crystal; symmetry; system; functional; result
D019 MoCo3; -; copper replacing molybdenum, 25% Cu doping; optB86b-vdW; "mean density of states in a window of roughly ±0.4 eV centred on EF 1.155 states/eV per atom; spin polarization near the Fermi level -26.71 %; cell spin magnetic moment 8.379 Bohr magnetons; max. atomic spin moment ms 1.078 Bohr magnetons"
Ba2F5; Ibam, #72; chlorine replacing fluorine (site 2 of 3), 5% Cl doping; optB88-vdW; mean density of states in a window of roughly ±0.4 eV centred on EF 0.682 states/eV per atom
As (arsenic); Imma, #74; -; rev-vdW-DF2; mean density of states in a window of roughly ±0.4 eV centred on EF 0.117 states/eV per atom
Ti2CoCu3Al2; Pm, #6; indium replacing aluminum (5-fold site), 12.5% In doping; r²SCAN; mean density of states in a window of roughly ±0.4 eV centred on EF 0.638 states/eV per atom
MgPt2In; P4/mmm; Fe substituting for Pt, 1 in 16; r²SCAN; "mean density of states in a window of roughly ±0.4 eV centred on EF 0.308 states/eV per atom; spin polarization near the Fermi level -3.03 %; cell spin magnetic moment 2.127 Bohr magnetons; max. atomic spin moment ms 2.746 Bohr magnetons"
Cu6InO8Cl; Fm-3m; neutral In interstitial, 32-atom cell; r²SCAN; mean density of states in a window of roughly ±0.4 eV centred on EF 0.379 states/eV per atom
Sc3CF3; R-3, #148; -; r²SCAN+D3(BJ); mean density of states in a window of roughly ±0.4 eV centred on EF 0.392 states/eV per atom
Zr13Re2Te12; I4, #79; mid pair; r²SCAN+D3(BJ)-ATM+SOC; mean density of states in a window of roughly ±0.4 eV centred on EF 0.524 states/eV per atom